DFT results

We ran r²SCAN-D4//PBE0-D3(BJ) on the gas-phase reaction Al(nPr)Cl2 → AlCl2 + nPr (remark: not checked against measurements) and found that its bond dissociation energy at 298 K (as an enthalpy) is 301.6 kJ mol⁻¹.